Simulation summary

crystal; space group; case; functional; remark; result
bare Cu(111); -; "reaction [C4H10O3P]* + Ru(dmbd)(CO)3 → [C4H10O3P]Ru(dmbd)(CO)2* + CO (Ru(dmbd)(CO)3 = tricarbonyl(2,3-dimethylbutadiene)ruthenium) at a full inhibitor layer of butylphosphonic acid (bound by BuPO3H2 → PC4H10O3* + ½ H2; 5.4 per nm²), less one molecule per cell,, 1.48 nm² cell, gas at 10 Pa"; transition-state theory on r2SCAN+rVV10; "not checked against measurements; from a constrained structure, not a true saddle; the final products' energy is unknown; the reference layer relaxed to a lower form; with estimated vibrations"; "log₁₀ of the net reaction rate per surface site (s⁻¹) at 150 °C, side reactions ignored -40.4; log₁₀ of the net reaction rate per surface site (s⁻¹) at 250 °C, side reactions ignored -33.4; log₁₀ of the net reaction rate per surface site (s⁻¹) at 350 °C, side reactions ignored -28.6"
reaction Ir(Me-amd)(CO)2* → Ir(Me-amd)(CO)* + CO* on Ir(111); -; Me-amd: N,N'-dimethylacetamidinate; harmonic transition-state theory on optB88-vdW//rev-vdW-DF2; the same calculation in rev-vdW-DF2 missed its lab check on barriers; "200 °C forward rate constant, log10(k/s⁻¹) 8.1; 300 °C forward rate constant, log10(k/s⁻¹) 8.3; 400 °C forward rate constant, log10(k/s⁻¹) 8.4; log10 kb (s⁻¹ per site, unit coverages) at 300 °C 7.2; log10 γ at 300 °C, γ = reaction probability per gas-surface collision 0.0"
Ti-substituted Pca2₁ Hf0.5Zr0.5O2, 6.25% of cation sites; -; (111) film at +2% biaxial strain, one quasi-random Hf15Zr15Ti2O64 cell, single domain, axis 1 the long one and 3 along the polarization as counted from fluorite; DFT-PBEsol; not checked against measurements; d33,eff of a clamped film along the film normal -1.01 pm/V
substitutional defect Ta_W in an unsupported 2H-WS2 sheet one monolayer thick; -; -; rev-vdW-DF2; such values missed their lab check; "(0/-1) CTL above the VBM 0.49 eV; (0/-1) CTL below the CBM 1.37 eV; position of the 0/-1 defect transition level relative to E_vac -5.44 eV"
HF* → F* + H* on Al-terminated γ-TiAl(110); -; -; rev-vdW-DF2; -; "F–H distance in the transition state, breaking bond 1.14 Å; magnitude of the TS imaginary frequency with the slab atoms held fixed 808 cm⁻¹; net adsorbate charge at the transition state from Bader analysis -0.61 e; ZPE correction to Ea,fwd -0.12 eV"
amorphous InGaZnO4 (cooled at 3 K/ps); -; "In atom (bonded to 6 O; to 5 O without the defect; 2.53 Å from the defect) at interstitial H (charge -1; as a hydroxyl; nearest metals In at 2.3 Å, Ga at 2.5 Å, In at 2.5 Å, Ga at 2.8 Å and Zn at 3.0 Å)"; LAK on r2SCAN geometries; "such values missed their lab check, which had only other elements; a learned potential made the glass; metals trap two of the electrons, and in HSE06 such forms are almost never as stable as charge +1"; nuclear quadrupole interaction constant C_Q(¹¹⁵In) 357 MHz
amorphous oxide of In and Zn in the atomic ratio 5:1; -; "In atom (neighbours O at 2.03, 2.08, 2.13, 2.19 and 2.29 Å; nearest metal In at 3.03 Å; 4.98 Å from the defect) at an O vacancy holding one H (charge 0; as H on metal; the missing O was bonded to 3 In and 1 Zn; nearest metals Zn at 2.1 Å, In at 2.1 Å, In at 2.2 Å, In at 2.4 Å and In at 3.4 Å)"; LAK on r2SCAN geometries; "a learned potential made the glass; it may ionize in a larger cell; this form is never the stable one in HSE06"; "Ns↑ − Ns↓ in the atom's PAW sphere 0.000 electrons; p-orbital spin population in the atom's PAW sphere 0.000 electrons; atomic d spin population ρd within the PAW radius 0.003 electrons"
reaction of [SnF3(OH)(H2O)2] with HF in water to give [SnF4(H2O)2] and H2O; -; -; ωB97M-V/SMD//B3LYP-D4 with 12 explicit outer waters; not checked against measurements, and ωB97M-V/SMD's mean absolute error on binding constants is 1.8 log units; "log Keq at 25 °C 2.8; ΔG° of reaction at 25 °C -16.3 kJ mol⁻¹"
Si0.5Ge0.5(100), with OH on each dimer's Si and H on its Ge, on alternate sides of the row; -; etch step (*Ge)2(*GeH)Si(OH) + HF(g) → (*Ge)2(*GeH)SiF + H2O(g) (HF replacing OH), at the Si that starts bonded to O at 1.66, Ge at 2.39, Ge at 2.39 and Ge at 2.46 Å, whose 1.66 Å bond breaks, 1.22 nm² cell; r2SCAN+rVV10; one random arrangement of the alloy; length of the newly formed Si–F bond in the product 1.61 Å
amorphous Ga2O3 (a-Ga2O3); -; "O atom (neighbours Ga at 1.85 Å (which has 4 O), Ga at 1.88 Å (5 O), Ga at 2.12 Å (6 O); 2.18 Å from the defect) at an O vacancy (charge +1; the missing O was bonded to 4 Ga; nearest metals Ga at 1.7 Å, Ga at 2.1 Å, Ga at 2.2 Å, Ga at 2.3 Å and Ga at 3.3 Å)"; HSE06 on r2SCAN geometries; "a learned potential made the glass; this form is never the stable one in HSE06"; "Ns↑ − Ns↓ in the atom's PAW sphere 0.008 electrons; p-orbital spin population in the atom's PAW sphere 0.055 electrons"
rutile TiO2; P4_2/mnm, tetragonal; Cu-for-Ti substitution (Cu(Ti)), charge +2, spin 5/2, about C1 symmetry, nucleus: O with 2 Ti at 1.90 Å and 1 Cu at 1.95 Å, 1.95 Å from the atom with the most spin; DFT-HSE06; a lower, rearranged state exists; p-orbital spin population in the atom's PAW sphere 0.126 electrons
aqueous cleavage of the Si-N bond of Si(NH2)2F-NHSiH3 (a cluster model of silicon nitride) by H2O2 (keeping its O-O bond); -; 3 further explicit waters, etchant at 1 mol/L, associative path; ωB97M-V/SMD//B3LYP-D4; "this method missed its lab check; probably overstates the barrier, as another protonated group would leave first; ωB97M-V's Si-N barriers are far below those from measured etch rates"; "ΔG‡ component at 25 °C from the electronic energy in vacuum 71.5 kJ mol⁻¹; implicit solvation term in ΔG‡ (25 °C) -18.6 kJ mol⁻¹; zero-point component ΔE_ZPE of the Gibbs activation energy at 25 °C -2.5 kJ mol⁻¹; thermal enthalpy component of the free energy barrier at 25 °C -2.5 kJ mol⁻¹; entropic barrier −TΔS‡ at 25 °C 4.7 kJ mol⁻¹"